First-principles data

1. Au2Ni3Sn2 (space group C2/m), [001] axis strained uniaxially by +0.75%: PBE average volume per atom 17 Å³ per atom